Calculated properties

- Cs2NaVS4 [Fddd]: DFT (PBE) crystal density 2.73 g/cm^3, ΔE vs. competing phases 6 meV/atom, cohesive energy 3.69 eV per atom
- LiMn$_{8}$Ge$_{3}$ [#71]: r2SCAN meta-GGA crystal density 7.06 g/cm^3, cohesive energy 3.39 eV per atom, N(E$_{F}$) 0.40 per eV per atom
- Mo2GeB2 [Cmcm]: r2SCAN meta-GGA crystal density 7.88 g/cm^3, ΔE vs. competing phases 140 meV/atom, cohesive energy 5.78 eV per atom, N(E$_{F}$) 0.30 per eV per atom
- NaSrFeF$_{6}$ [#19]: r2SCAN meta-GGA crystal density 3.61 g/cm^3, ΔE vs. competing phases 2 meV/atom, cohesive energy 4.69 eV per atom
- EuMg2N2 [P-3m1]: r2SCAN meta-GGA crystal density 5.47 g/cm^3, ΔE vs. competing phases 47 meV/atom, cohesive energy 3.95 eV per atom, N(E$_{F}$) 0.29 per eV per atom
- Ag2Se [I41/acd], no spin: r2SCAN meta-GGA crystal density 7.78 g/cm^3, cohesive energy 2.85 eV per atom, N(E$_{F}$) 0.019 per eV per atom [expt.: Ag2Se (P212121): density = 8 g/cm³, cohesive energy = 2.91 eV per atom (heats of formation)]
- KCu$_{3}$Cl$_{4}$ [#121]: r2SCAN+rVV10 crystal density 3.74 g/cm^3, ΔE vs. competing phases 93 meV/atom, cohesive energy 3.28 eV per atom
- LiNi2AlO6 [C2/m]: r2SCAN+rVV10 crystal density 4.46 g/cm^3, ΔE vs. competing phases 76 meV/atom, cohesive energy 4.97 eV per atom